Calculated properties

AgAsCl₆Na₂ in R3 by r2SCAN+rVV10 => largest squared coupling factor of the longitudinal thickness mode 0.6 %, maximum longitudinal piezoelectric coefficient d_33 11.0 pC/N, largest e_33 over all crystal orientations 0.18 C m⁻², piezoelectric voltage coefficient g_33 along the direction of its maximum 87.0 mV m/N, hydrostatic charge constant (d_h) 4.2 pC/N, max. piezoelectric shear coefficient d_shear 23.3 pC/N
AgInMgTe₃ in Cm by r2SCAN+rVV10 => largest principal effective mass of holes 32.32 mₑ, separation ΔE between the top valence band and the next lower band at the hole band edge 1.13 eV, smallest splitting between the lowest and next conduction bands near the conduction band minimum 1.66 eV, minimum splitting between the top two valence bands near the VBM 0.27 eV
β-ClCs by rev-vdW-DF2 => theoretical energy gap 4.8 eV; vs experiment: ClCs (Pm-3m): band gap = 8.2 eV
hexagonal GaInO₃ by r2SCAN => shear modulus 83 GPa, E-modulus 218 GPa